First-principles data

r2SCAN, of the electrons alone, at long wavelengths run on TiO(SeO3) (C2/m) finished: optical birefringence = 0.166, index of refraction = 2.189
r²SCAN run on HfZrO2 (P321) finished: enthalpy of formation = -2.8 eV/atom
r2SCAN+rVV10 run on (111)-oriented AuCs2H2I surface (P4/mmm, #123) finished: surface energy per unit area = 0.2 J m⁻²
r2SCAN+rVV10 run on K2NaGaSb2 (Ibam) finished: bulk modulus K = 21 GPa
r²SCAN run on AlSb (aluminum antimonide) (P6_3mc, #186), (11-20) surface finished: E_vac − E_VBM = 5.2 eV [observed: AlSb (phase not stated): ionisation energy 5.22 eV (photothreshold)]
r²SCAN run on ordered CdSe0.5S0.5 (Pmc2_1, #26) finished: enthalpy of formation = -0.8 eV/atom
r2SCAN with the gap of HSE06, with independent particles run on Al2Ga3In3Mg8N16Sr4 (Cm, #8) finished: extinction coefficient κ of the film at a wavelength of 193 nm = 1.07, thin-film refractive index (n) at λ = 193 nm = 2.22
the bands' velocities (r2SCAN, with PBEsol's spin-orbit correction) run on TaVC (P3m1), spin-orbit: if heavy finished: plasma energy ħω_p (r2SCAN) = 2.62 eV
HSE run on S3SbTl3 (R3m, #160) finished: computed bandgap = 1.9 eV [observed: band gap 1.48 eV (direct)]
r2SCAN+rVV10 run on LiSc2Al5 (I4/mmm) finished: net magnetic moment μ = 0.0 μB/atom
r2SCAN+U run on hexagonal delafossite CuO2Y, temperature: 300 finished: largest eigenvalue of κ_lat (r2SCAN+U, phonon BTE, T = 300 K) = 28.18 W/(m K), κ_l,avg (300 K, isotopically pure, BTE, r²SCAN+U) = 22.88 W/(m K), relative weight of four-phonon processes in the scattering of heat-conducting phonons at room temperature (r2SCAN+U Boltzmann transport) = 12.3 %, r2SCAN+U BTE phonon MFP at 50% thermal conductivity accumulation at room temperature = 156.2 nm, κ_ph,a (300 K, r2SCAN+U BTE) = 19.61 W/(m K), b-axis lattice thermal conductivity κ_l at room temperature from Boltzmann transport theory at the r²SCAN+U level = 19.61 W/(m K)
r²SCAN run on Hf2ReCu intermetallic (Fm-3m, #225) finished: average volume per atom = 17 Å³/atom
r2SCAN+rVV10 run on (NF3)2·HF (C2, #5) finished: enthalpy of formation = -0.8 eV/atom
r²SCAN run on Mg3W2Mo3N10 (magnesium tungsten molybdenum nitride) (P6_3/mmc, #194) finished: enthalpy of formation = -0.9 eV/atom
r2SCAN+rVV10 run on ordered K2Te1.5S1.5 (P1, #1) finished: average volume per atom = 31 Å³/atom
Meep, on r2SCAN run on Fe2Co intermetallic (I4/mmm, #139) finished: WGP extinction ratio at 193 nm = 7.3 dB, wire-grid polarizer transmittance at 193 nm = 21 %
r²SCAN run on Ag2GeS3 (Cmc2_1, #36) finished: elastic shear modulus = 14 GPa, E = 40 GPa
Meep, on r2SCAN run on Fe4Ni3 intermetallic (P-1, #2) finished: photomask dense-line image contrast = 94.1 %, mask's best-focus shift between two pitches = 12.5 nm
r2SCAN with the gap of HSE06, with independent particles run on SiTe4Zn2 (I-4, #82) finished: extinction coefficient κ of the film at a wavelength of 248 nm = 2.33, thin-film refractive index (n) at λ = 248 nm = 2.75
r²SCAN run on (001)-oriented GeNbSi5W2 surface (I4mm, #107) finished: surface energy per unit area = 1.9 J m⁻²
r²SCAN run on NiMoN2 (nickel molybdenum nitride) (P6_3/mmc, #194) finished: enthalpy of formation = -0.3 eV/atom
r²SCAN run on Ti3SnN (titanium tin nitride) (Cmcm, #63) finished: crystal density = 6.14 g/cc, energy relative to the most stable decomposition products = -32 meV per atom, energy of cohesion = 5.50 eV/atom, total DOS at the Fermi energy = 0.62 per eV per atom
r²SCAN run on ScTi2Ru3 intermetallic (P4/mmm, #123) finished: enthalpy of formation = -0.8 eV/atom
r²SCAN run on TaW2 intermetallic (P4_2/mmc, #131) finished: net magnetic moment μ = 0.0 μB/atom
G0W0 with spin-orbit coupling run on As4HgMgSi2 (I-4, #82) finished: computed bandgap = 1.6 eV
r²SCAN run on TaAlSi (Cmcm), (151) surface finished: work function = 4.4 eV
r²SCAN run on CaN2Si (P2_12_12_1, #19) finished: bulk modulus K = 142 GPa
HSE run on Ba2Te7O16 (C2) finished: computed E_g^dir = 4.35 eV, crystal density = 5.08 g/cc
r²SCAN run on LuIrSi3 (lutetium iridium silicide) (I4mm, #107), (101) surface finished: surface energy per unit area = 1.3 J m⁻²
r2SCAN+rVV10 run on Br3GeI3Na2Sn (R3, #146) finished: hydrostatic piezoelectric charge coefficient = 43.3 pC/N, algebraically smallest principal piezoelectric strain constant under a polar-axis field = -20.3 pC/N, max. piezoelectric shear coefficient d_shear = 76.2 pC/N, k²_max (thickness-shear mode) = 11.3 %
rev-vdW-DF2 run on BaCa2Bi3 intermetallic (P4/mmm, #123) finished: enthalpy of formation = -0.8 eV/atom
r2SCAN+rVV10 run on (112)-oriented As2Bi2Cs5In2Rb surface (C2/m, #12) finished: surface energy per unit area = 0.3 J m⁻²